First-principles data

## zinc-blende germanium carbide, biaxially strained by -0.75% in the (110) plane
WC results
electron band mass: 0.32 m_0